formula & symmetry & system & theory & remark & result \\
\hline
Co & P6$_{3}$/mmc, No. 194 & step along [0001] on the (10-10) surface, one-layer step derived from non-reconstructed vicinal (6$\bar{1}$$\bar{5}$0), 13.5 Å terraces capped by a narrowly spaced plane pair, second most energetically favorable edge termination at the PBEsol level, its lowest-coordination site being Co with 5 nearest neighbors, mean value for Co atoms having 9 neighbors inside a 2.92 Å radius & PBEsol & - & outward relaxation perpendicular to the vicinal surface relative to the bulk-terminated position 0.00 angstrom; average relative bond-length change Δd/d$_{bulk}$ -0.9 %; centroid of the occupied d-projected DOS with respect to E$_{F}$ -2.08 eV; on-site magnetic moment m 1.68 μB \\
Ti$_{2}$N & P4$_{2}$/mnm, No. 136 & (101) slab, anti-rutile-type structure, 15.5 Å slab, relaxed in the 1×1 cell, cut between atomic planes 1.05 Å apart, with Ti outermost on both sides, for the outermost Ti atom & r2SCAN & r2SCAN probably overstates the clean faces' magnetism & vertical shift from the bulk lattice site (positive towards the vacuum) -0.20 angstrom; displacement parallel to the surface from the ideal bulk site 0.12 angstrom; Bader effective charge Q 0.69 e; d$_{min}$(Ti-N) 2.009 angstrom; on-site magnetic moment m 0.80 μB \\
SiO$_{2}$ & P4$_{2}$/mnm, No. 136 & (001) slab, rutile-type structure, 16.0 Å slab, relaxed in the 1×1 cell, cut between atomic planes 1.33 Å apart, with Si and O outermost on both sides, for the O atom 1.49 Å below the outermost atom & r2SCAN & may depend on the slab's thickness & vertical shift from the bulk lattice site (positive towards the vacuum) -0.03 angstrom; displacement parallel to the surface from the ideal bulk site 0.06 angstrom; Bader effective charge Q -1.66 e; d$_{min}$(O-Si) 1.66 angstrom \\
SnBaO$_{3}$ & Pm$\bar{3}$m, No. 221 & (100) slab, cubic perovskite structure, 16.5 Å slab, relaxed in the 1×1 cell, cut between atomic planes 2.07 Å apart, with Ba and O outermost on one side and Sn and O on the other, on the side cut with Ba and O outermost, for the O atom 2.06 Å below the outermost atom & r2SCAN & may depend on the slab's thickness & vertical shift from the bulk lattice site (positive towards the vacuum) -0.01 angstrom; displacement parallel to the surface from the ideal bulk site 0.00 angstrom; Bader effective charge Q -1.39 e; d$_{min}$(O-Sn) 2.067 angstrom \\
Ni & Fm$\bar{3}$m, No. 225 & open step along [11-2] on the (111) surface, vicinal (465), 12.2 Å terraces, step height 1 ML, no reconstruction, Ni site with CN = 11 for r$_{cut}$ = 2.94 Å & PBEsol & - & outward relaxation perpendicular to the vicinal surface relative to the bulk-terminated position 0.04 angstrom; average relative bond-length change Δd/d$_{bulk}$ -0.1 %; centroid of the occupied d-projected DOS with respect to E$_{F}$ -2.01 eV; on-site magnetic moment m 0.64 μB \\
AlSb & F$\bar{4}$3m, No. 216 & (110) slab, slab thickness 19.7 Å, 1×1 surface unit cell, geometry optimized, interplanar distance at the cut 2.18 Å, mixed Al/Sb termination on both faces, Al at depth 2.34 Å from the uppermost atom & r2SCAN & - & vertical shift from the bulk lattice site (positive towards the vacuum) 0.09 angstrom; displacement parallel to the surface from the ideal bulk site 0.04 angstrom; Bader effective charge Q 1.70 e; d$_{min}$(Al-Sb) 2.683 angstrom \\
PdSi & Pnma, No. 62 & (100) slab, MnP-type structure, axes b < a < c, 16.7 Å slab, relaxed in the 1×1 cell, a corrugated cut whose sides interlock by 0.03 Å, with Pd outermost on both sides, for the outermost Si atom & r2SCAN & - & vertical shift from the bulk lattice site (positive towards the vacuum) 0.09 angstrom; displacement parallel to the surface from the ideal bulk site 0.10 angstrom; Bader effective charge Q 0.31 e; d$_{min}$(Si-Pd) 2.47 angstrom \\
MoP & P$\bar{6}$m2, No. 187 & (10$\bar{1}$1) slab, WC-type, slab thickness 16.8 Å, 1×1 supercell, relaxed, cut between layers 1.75 Å apart, Mo outermost on one face and P on the other, top-layer P on the P-terminated side & r2SCAN & r2SCAN probably overstates the clean faces' magnetism & vertical shift from the bulk lattice site (positive towards the vacuum) 0.06 angstrom; displacement parallel to the surface from the ideal bulk site 0.06 angstrom; Bader effective charge Q -0.70 e; d$_{min}$(P-Mo) 2.449 angstrom; on-site magnetic moment m 0.02 μB \\
Ir & Fm$\bar{3}$m, No. 225 & step along [1-10] on the (110) surface, mean for Ir atoms coordinated by 11 atoms within 3.25 Å, non-reconstructed (7 7 $\bar{1}$) vicinal with single-height steps separating terraces of width 13.4 Å & PBEsol & - & outward relaxation perpendicular to the vicinal surface relative to the bulk-terminated position 0.06 angstrom; average relative bond-length change Δd/d$_{bulk}$ -0.3 %; centroid of the occupied d-projected DOS with respect to E$_{F}$ -3.70 eV \\
AlN & P6$_{3}$mc, No. 186 & (11$\bar{2}$2) slab, wurtzite structure, 18.4 Å slab, relaxed in the 1×1 cell, a corrugated cut whose sides interlock by 0.31 Å, with Al outermost on one side and N on the other, on the side cut with N outermost, for the outermost N atom & r2SCAN & may depend on the slab's thickness & vertical shift from the bulk lattice site (positive towards the vacuum) -0.33 angstrom; displacement parallel to the surface from the ideal bulk site 0.90 angstrom; Bader effective charge Q -1.88 e; d$_{min}$(N-Al) 1.811 angstrom; on-site magnetic moment m 0.44 μB \\
W & Im$\bar{3}$m, No. 229 & kink in the step along [1-11] on the (110) surface, 9-fold coordinated W site (neighbors within 3.28 Å) on vicinal (17 14 $\bar{5}$) with 9.2 Å wide terraces and a kink–kink distance of 11.8 Å, no reconstruction & PBEsol & - & outward relaxation perpendicular to the vicinal surface relative to the bulk-terminated position -0.13 angstrom; average relative bond-length change Δd/d$_{bulk}$ -1.8 %; centroid of the occupied d-projected DOS with respect to E$_{F}$ -2.41 eV \\
Rh & Fm$\bar{3}$m, No. 225 & (311) slab, bulk cleaved between atomic layers separated by 1.15 Å, 16.0 Å slab, 1×1 in-plane cell, outermost Rh after relaxation & r2SCAN & r2SCAN probably overstates the clean faces' magnetism & vertical shift from the bulk lattice site (positive towards the vacuum) -0.15 angstrom; displacement parallel to the surface from the ideal bulk site 0.03 angstrom; Bader effective charge Q -0.04 e; nearest-neighbour Rh-Rh distance 2.586 angstrom \\
Al$_{3}$Pd$_{2}$ & P$\bar{3}$m1, No. 164 & (10$\bar{1}$0) slab, D513 structure, 18.2 Å slab, relaxed in the 1×1 cell, cut between atomic planes 1.22 Å apart, with Al outermost on one side and Pd and Al on the other, on the side cut with Al outermost, for the outermost Al atom & r2SCAN & - & vertical shift from the bulk lattice site (positive towards the vacuum) -0.07 angstrom; displacement parallel to the surface from the ideal bulk site 0.35 angstrom; Bader effective charge Q 1.27 e; d$_{min}$(Al-Pd) 2.398 angstrom \\
SrF2 & Fm-3m & (110) surface, fluorite-type structure, 16.4 Å slab, relaxed in the 1×1 cell, cut between atomic planes 2.05 Å apart, with Sr and F outermost on both sides, for the outermost F atom & r2SCAN & - & vertical shift from the bulk lattice site (positive towards the vacuum) -0.01 angstrom; displacement parallel to the surface from the ideal bulk site 0.08 angstrom; Bader effective charge Q -0.86 e; d$_{min}$(F-Sr) 2.463 angstrom \\
WSi2 & - & step along [1-11] on the (110) surface, C11b structure, unreconstructed, one layer high, from the vicinal (4 3 -1) surface with terraces 13.7 Å wide, second lowest-energy edge termination in PBEsol at midway chemical potentials, whose least coordinated atom is Si with 5 neighbours, with 1 more Si atom per period than the crystal and its terraces would have, for the Si atom with 9 neighbours within 3.13 Å & PBEsol & - & outward relaxation perpendicular to the vicinal surface relative to the bulk-terminated position 0.20 angstrom; average relative bond-length change Δd/d$_{bulk}$ 1.8 % \\
Al$_{3}$V & I4/mmm, No. 139 & (110) slab, D0₂₂, asymmetric 15.9 Å slab, relaxed in (1×1), interplanar gap at the cut 1.32 Å, Al and mixed V–Al faces, on the mixed face the Al 1.40 Å beneath the outermost atom & r2SCAN & r2SCAN probably overstates the clean faces' magnetism & vertical shift from the bulk lattice site (positive towards the vacuum) 0.08 angstrom; displacement parallel to the surface from the ideal bulk site 0.00 angstrom; Bader effective charge Q -0.03 e; nearest-neighbour Al-Al distance 2.646 angstrom; on-site magnetic moment m 0.03 μB \\
TiN & Fm$\bar{3}$m, No. 225 & A step (close-packed, with a square microfacet) on the Ti-ended (111) surface, unreconstructed single-height step, (112) vicinal with 6.9 Å terraces, PBEsol 2nd-most-stable edge at midpoint μ, minimum coordination 3 at Ti, surplus of 0.33 N atoms per period over bulk plus terraces, Ti atom of 5-fold coordination (r < 2.53 Å) & PBEsol & - & outward relaxation perpendicular to the vicinal surface relative to the bulk-terminated position -0.05 angstrom; average relative bond-length change Δd/d$_{bulk}$ -0.5 %; centroid of the occupied d-projected DOS with respect to E$_{F}$ -3.15 eV \\
Al & Fm$\bar{3}$m, No. 225 & kink in the A step (close-packed, with a square microfacet) on the (111) surface, for the aluminum atom coordinated by 8 atoms within 3.41 Å, (15 13 23) vicinal face without reconstruction, 12.8 Å kink spacing, 9.3 Å terrace width & PBEsol & - & outward relaxation perpendicular to the vicinal surface relative to the bulk-terminated position -0.01 angstrom; average relative bond-length change Δd/d$_{bulk}$ -0.2 % \\
RuO2 & P42/mnm & (101) surface, rutile-type structure, 15.3 Å slab, relaxed in the 1×1 cell, cut between atomic planes 0.99 Å apart, with O outermost on both sides, for the Ru atom 0.74 Å below the outermost atom & r2SCAN & - & vertical shift from the bulk lattice site (positive towards the vacuum) -0.04 angstrom; displacement parallel to the surface from the ideal bulk site 0.13 angstrom; Bader effective charge Q 1.77 e; d$_{min}$(Ru-O) 1.855 angstrom \\
TaN & Fm$\bar{3}$m, No. 225 & (110) slab, 15.5 Å slab, relaxed in the 1×1 cell, a cut that shares one atomic plane's atoms between the two sides, with N outermost on one side and Ta on the other, on the side cut with Ta outermost, for the outermost N atom & r2SCAN & in r2SCAN the structure is unstable, or nearly so, even before it's strained; may depend on the slab's thickness; r2SCAN probably overstates the clean faces' magnetism; the clean faces are a reconstruction, which may need heat to form; the slab may have begun to change phase, so it may depend on the thickness; the slab has begun to turn into another phase & vertical shift from the bulk lattice site (positive towards the vacuum) 1.37 angstrom; displacement parallel to the surface from the ideal bulk site 2.55 angstrom; Bader effective charge Q -1.64 e; d$_{min}$(N-Ta) 2.076 angstrom \\
Ru & P6$_{3}$/mmc, No. 194 & (11$\bar{2}$2) slab, Ru atom 2.15 Å beneath the top atom of a relaxed 1×1 slab, 16.0 Å thick, cleaved across a 1.14 Å interlayer gap & r2SCAN & - & vertical shift from the bulk lattice site (positive towards the vacuum) -0.01 angstrom; displacement parallel to the surface from the ideal bulk site 0.02 angstrom; Bader effective charge Q 0.05 e; nearest-neighbour Ru-Ru distance 2.516 angstrom \\
TiBaO$_{3}$ & P4mm, No. 99 & (100) slab, tetragonal perovskite structure, 15.9 Å slab, relaxed in the 1×1 cell, cut between atomic planes 1.99 Å apart, with Ti and O outermost on one side and Ba and O on the other, on the side cut with Ti and O outermost, for the O atom 0.04 Å below the outermost atom & r2SCAN & in r2SCAN the structure is unstable, or nearly so, even before it's strained; may depend on the slab's thickness & vertical shift from the bulk lattice site (positive towards the vacuum) -0.02 angstrom; displacement parallel to the surface from the ideal bulk site 0.07 angstrom; Bader effective charge Q -1.18 e; d$_{min}$(O-Ti) 1.773 angstrom \\
RuAl & Pm-3m & kink in the step along [1-11] on the (110) surface, unreconstructed, from the vicinal (6 5 -2) surface with kinks 8.6 Å apart and terraces 8.0 Å wide, the sort of kink that has 0.5 more Al atoms than the crystal and its terraces would have, mean over the Ru atoms with 10 neighbours within 3.09 Å & PBEsol & - & outward relaxation perpendicular to the vicinal surface relative to the bulk-terminated position -0.04 angstrom; average relative bond-length change Δd/d$_{bulk}$ -0.8 %; centroid of the occupied d-projected DOS with respect to E$_{F}$ -1.89 eV \\
Mo$_{2}$C & Pbcn, No. 60 & (001) slab, ζ-Fe2N-type structure, axes a < c < b, 15.6 Å slab, relaxed in the 1×1 cell, a cut that shares one atomic plane's atoms between the two sides, with C outermost on both sides, for the Mo atom 0.83 Å below the outermost atom & r2SCAN & - & vertical shift from the bulk lattice site (positive towards the vacuum) -0.11 angstrom; displacement parallel to the surface from the ideal bulk site 0.14 angstrom; Bader effective charge Q 0.67 e; d$_{min}$(Mo-C) 1.94 angstrom \\